Simulation summary

Crystal	System	Method	Remark	Result
NH2NH adsorbed on Ru(0001) precovered with 0.6 cymene per nm²	1.59 nm² cell, cymene: p-cymene	r2SCAN+rVV10//rev-vdW-DF2	the same calculation in rev-vdW-DF2 missed its lab check on clean surfaces	formation energy (against NH3(g) and H2(g)) 0.23 eV
substitutional Si on the C site near the SiO2/4H-SiC(1-100) interface	0.2 Å into the amorphous SiO2 from interface 1, at a site bonded to 1 O + 3 Si, Fermi level at the VBM of 4H-SiC, against Si and graphite	HISS	one site in one model; includes a wider rearrangement of the stack; not checked against measurements	formation energy (charge +2) -0.21 eV
cyclo[C(CH2CH3)(O)CCCHCH]* on Rh(211)	-	optB88-vdW//rev-vdW-DF2	the same calculation in rev-vdW-DF2 missed its lab check	formation energy (against CH4(g), H2O(g) and H2(g)) 6.66 eV
single water molecule incorporated molecularly or as two hydroxyl groups in amorphous indium gallium zinc oxide (In:Ga:Zn = 3:2:1)	at a site beside a void where it rests at charge 0 as two hydroxyls, with O bonded to In at 2.19 Å, In at 2.27 Å, In at 2.38 Å, and O bonded to Ga at 1.96 Å, Ga at 2.02 Å, Fermi level at the conduction band minimum, against water vapour	HSE	a learned potential made the glass; not checked against measurements, and a related check on crystals missed; without dispersion; one site in one model	formation energy (charge 0) -0.24 eV
BBB adsorbed on Ni-terminated δ-Ni2Si(100) (axes b < a < c)	-	r2SCAN+rVV10//rev-vdW-DF2	the same calculation in rev-vdW-DF2 missed its lab check	formation energy (against BH3(g) and H2(g)) -2.02 eV
O_i near the a-Al2O3/a-InGaZn4O7 interface	d = 5.4 Å from interface 2 into a-Al2O3, bonding: 1 O (q = +2), 4 Al (q = -2), E_F = VBM of a-InGaZn4O7, reference: molecular O2	r²SCAN	one site in one model; not checked against measurements	formation energy (charge +1) 0.81 eV
CH3C(CH)NCHCHNC(CH2)CH3(ads) on NiAl(110) with Al/Ni termination	-	r2SCAN+rVV10//rev-vdW-DF2	the same calculation in rev-vdW-DF2 missed its lab check	formation energy (against CH4(g), NH3(g) and H2(g)) 9.56 eV
Ni(CH2CHCH2)(CH2CHCH)/NiSi2(111) (Si-terminated)	-	rev-vdW-DF2	this method missed its lab check	formation energy (against Ni(s), CH4(g) and H2(g)) 4.86 eV
Co(cyclo[CCHCHCHCH])(CO)2 adsorbed on Si-terminated CoSi2(111)	-	r2SCAN+rVV10//rev-vdW-DF2	the same calculation in rev-vdW-DF2 missed its lab check; some starts fell apart, so it may be short-lived	formation energy (against Co(s), CH4(g), H2O(g) and H2(g)) 9.93 eV
CH3N(CH3)CHCH(CH3)O(ads) on NiSi(111) with Ni/Si termination	-	rev-vdW-DF2	this method missed its lab check	formation energy (against CH4(g), H2O(g), NH3(g) and H2(g)) 2.69 eV
one added water molecule (whole or as two hydroxyls) in amorphous InGaZnO4 (cooled at 3 K/ps)	at a site beside a void where it rests at charge 0 as two hydroxyls, with O bonded to Ga at 1.91 Å, Zn at 2.01 Å, Zn at 2.09 Å, and O bonded to Ga at 2.01 Å, In at 2.26 Å, Fermi level at the conduction band minimum, against water vapour	DD-PBE0	a learned potential made the glass; not checked against measurements, and a related check on crystals missed; without dispersion; one site in one model	formation energy (charge 0) -1.17 eV
single water molecule incorporated molecularly or as two hydroxyl groups in amorphous indium gallium zinc oxide (In:Ga:Zn = 10:1:1)	at a site beside a void where it rests at charge 0 as two hydroxyls, with O bonded to In at 2.12 Å, In at 2.29 Å, In at 2.30 Å, and O bonded to In at 2.09 Å, In at 2.14 Å, Fermi level at the conduction band minimum, against water vapour	DD-PBE0	a learned potential made the glass; not checked against measurements, and a related check on crystals missed; without dispersion; one site in one model	formation energy (charge 0) -1.01 eV
Cl_O defect in a-In-Ga-Zn-O with a cation ratio of In:Ga:Zn = 2:2:1	Fermi level at the conduction band edge, reference states ½Cl2 and ½O2, oxygen site with original nearest neighbors Zn (1.91 Å) and In (2.14, 2.18, 2.25 Å)	HISS	a learned potential made the glass; not checked against measurements; one site in one model	formation energy (charge +1) 2.55 eV; formation energy (charge -1) 3.50 eV
O interstitial in amorphous In-Ga-O (In:Ga = 3:1)	at a site where it rests at charge 0 as a peroxide ion, with O bonded to Ga at 2.03 Å, Ga at 2.03 Å, In at 2.22 Å, and O bonded to In at 2.25 Å, In at 2.29 Å, Fermi level at the conduction band minimum, against ½O2	r²SCAN	a learned potential made the glass; not checked against measurements, and a related check on crystals missed; one site in one model	formation energy (charge 0) 0.80 eV; formation energy (charge -2) -0.56 eV
molecule of N2 occupying an interstice in an amorphous oxide of In and Zn in the atomic ratio 1:3	averaged over sites bordering voids, Fermi level at the bottom of the conduction band, N2 gas as reference	HSE06 (relaxed in HSE06)	a learned potential made the glass; not checked against measurements; without dispersion	formation energy (charge 0) 1.97 eV
Rh(CH2CHCH2)(CH2CCH2) adsorbate on Si-terminated RhSi(011) with the MnP structure (lattice axes b < a < c)	-	r2SCAN+rVV10//rev-vdW-DF2	the same calculation in rev-vdW-DF2 missed its lab check	formation energy (against Rh(s), CH4(g) and H2(g)) 5.43 eV
Si2 adsorbed on Mo(110)	-	optB88-vdW//rev-vdW-DF2	the same calculation in rev-vdW-DF2 missed its lab check	formation energy (against SiH4(g) and H2(g)) -2.13 eV
CHCHCHC adsorbed on Ru/Si-terminated CsCl-type RuSi(110)	-	rev-vdW-DF2	this method missed its lab check	formation energy (against CH4(g) and H2(g)) 5.06 eV
CHOH on the (111) surface of iridium precovered with 11.6 fluorine atoms per nm²	surface cell area 1.03 nm²	optB88-vdW//rev-vdW-DF2	the same calculation in rev-vdW-DF2 missed its lab check on clean surfaces	formation energy (against CH4(g), H2O(g) and H2(g)) -0.05 eV; change in adsorption energy from the clean surface (positive if weaker) -0.96 eV
an N vacancy near the interface of SiO2 on Si3N4	1.1 Å into the amorphous SiO2 from interface 1, at a site bonded to 3 Si, Fermi level at the VBM of amorphous Si3N4, against N2 molecules	r²SCAN	one site in one model; the defect moves or rebonds away from this site; not converged with the cell's size; not checked against measurements	formation energy (charge +1) 1.40 eV
CH3CCH2/C54-TiSi2(111) (Si-terminated)	-	RPBE//rev-vdW-DF2	the same calculation in rev-vdW-DF2 missed its lab check	formation energy (against CH4(g) and H2(g)) 3.34 eV
one added water molecule (whole or as two hydroxyls) in amorphous In-Ga-Zn oxide (In:Ga:Zn = 1:3:6)	at a site beside a void where it rests at charge 0 as two hydroxyls, with O bonded to Zn at 2.01 Å, Zn at 2.22 Å, In at 2.28 Å, and O bonded to Ga at 2.06 Å, In at 2.17 Å, In at 2.20 Å, Fermi level at the conduction band minimum, against water vapour	HSE06 (relaxed in HSE06)	a learned potential made the glass; not checked against measurements, and a related check on crystals missed; without dispersion; one site in one model	formation energy (charge 0) -0.73 eV
CH2CH2OH adsorbed on Cu(111)	-	RPBE//rev-vdW-DF2	the same calculation in rev-vdW-DF2 missed its lab check	formation energy (against CH4(g), H2O(g) and H2(g)) 3.24 eV
Al(CH3)3Cl(ads) on IrAl(110) with Al/Ir termination	-	optB88-vdW//rev-vdW-DF2	the same calculation in rev-vdW-DF2 missed its lab check	formation energy (against Al(s), CH4(g), HCl(g) and H2(g)) -0.51 eV
CH3CH(C)NC(CH3)NCH(CH)CH3/Co(0001)	-	RPBE//rev-vdW-DF2	the same calculation in rev-vdW-DF2 missed its lab check	formation energy (against CH4(g), NH3(g) and H2(g)) 11.38 eV
H_i near the a-SiO2/a-InGaZnO4 interface	0.9 Å from interface 1 in a-InGaZnO4, bonded to 1 O for q = +1 and to 2 Ga for q = -1, E_F at the VBM of a-InGaZnO4, relative to H2 molecules	HISS	one site in one model; not checked against measurements	formation energy (charge +1) -4.00 eV; formation energy (charge 0) 2.57 eV; formation energy (charge -1) 4.85 eV
PO adsorbed on Al-terminated γ-TiAl(110)	-	rev-vdW-DF2	this method missed its lab check	formation energy (against H2O(g), PH3(g) and H2(g)) -1.61 eV
CH3O(ads) on CoAl(110) with Al/Co termination	-	r2SCAN+rVV10//rev-vdW-DF2	the same calculation in rev-vdW-DF2 missed its lab check; the slab's lower magnetic state isn't used	formation energy (against CH4(g), H2O(g) and H2(g)) -0.07 eV
F_O defect in a-In-Ga-Zn-O with a cation ratio of In:Ga:Zn = 1:4:1	O position with first-shell Ga at 1.88, 1.89, 2.00 Å in the undefected host, E_F at the CB minimum, (1/2)F2 and (1/2)O2 as energy references	r²SCAN	a learned potential made the glass; not checked against measurements; one site in one model; may include the glass's own relaxation; includes a lasting rearrangement of the glass	formation energy (charge +1) -0.65 eV
CCHCHCHC surface species on ScSi(010) with Sc and Si in the topmost layer (axis lengths c < a < b)	-	r2SCAN+rVV10//rev-vdW-DF2	the same calculation in rev-vdW-DF2 missed its lab check	formation energy (against CH4(g) and H2(g)) 6.59 eV
F interstitial in amorphous In-Ga-O (In:Ga = 1:2)	fluoride site in the -1 state, cation–F distances 2.11 Å (In), 2.12 Å (Ga), 2.46 Å (In), E_F at the CB edge, vs. ½F2	DD-PBE0	a learned potential made the glass; not checked against measurements; one site in one model	formation energy (charge -1) -3.70 eV
CH3C(CH)O(ads) on TiN(100) with N/Ti termination	-	r2SCAN+rVV10//rev-vdW-DF2	the same calculation in rev-vdW-DF2 missed its lab check	formation energy (against CH4(g), H2O(g) and H2(g)) 2.63 eV